At the r2SCAN level, technetium trioxide [Pnma] shows a ΔE<sub>f</sub> of -1.4 eV/atom. At the r2SCAN level, Hf<sub>2</sub>VAu [I4/mmm] shows a ΔE<sub>f</sub> of -0.2 eV/atom. According to r²SCAN+U, FeSi<sub>2</sub>O<sub>6</sub> [C2/c] has a net magnetization of 0.0 μB per atom. According to r²SCAN+rVV10, CoAu2Mo2Te5 [P21/m] (remark: the magnetic order is undecided) has a maximum local magnetic moment of 2.31 μ_B, a magnetisation μ<sub>0M</sub> of 0.00 T, an absolute DOS spin polarization at E<sub>F</sub> of 0.00 % and an E(lowest non-FM order) − E(FM) of -7 meV per magnetic atom. At the r2SCAN level, Y<sub>2</sub>MgO<sub>4</sub> [Fd-3m] shows a ρ of 4.41 g/cc, an E<sub>compound</sub> − E<sub>competing</sub> phases of 189 meV per atom and an E<sub>coh</sub> of 6.47 eV/atom. According to r²SCAN+rVV10, palladium monocarbide [R-3m] has a calculated E<sub>g</sub> of 0.0 eV. At the r2SCAN level, B<sub>5</sub>O<sub>3</sub>N<sub>3</sub> [Pmmn] shows a rigidity modulus of 63 GPa and a Young's modulus of 155 GPa. According to r2SCAN, BaAcMgNbO<sub>6</sub> [F-43m] has a ρ of 7.20 g/cc and an E<sub>coh</sub> of 6.38 eV/atom. According to r²SCAN+rVV10, Sn<sub>3</sub>Sb<sub>2</sub>Se<sub>3</sub> [Pm-3m] has a ρ of 6.44 g/cc, an E<sub>compound</sub> − E<sub>competing</sub> phases of 156 meV per atom, an E<sub>coh</sub> of 3.21 eV/atom and a DOS at E<sub>F</sub> of 0.28 per eV per atom. According to r²SCAN+rVV10, NiZrSe<sub>5</sub> [C2/m] has a ρ of 5.78 g/cc, an E<sub>compound</sub> − E<sub>competing</sub> phases of 27 meV per atom, an E<sub>coh</sub> of 4.32 eV/atom and a DOS at E<sub>F</sub> of 0.17 per eV per atom. At the HSE06 level, Ba<sub>4</sub>TiIr<sub>2</sub>O<sub>12</sub> [P6<sub>3</sub>mc] shows a calculated E<sub>g</sub> of 1.9 eV. According to r²SCAN+rVV10, CSb<sub>7</sub> [R3m] has a ΔE<sub>f</sub> of 0.5 eV/atom.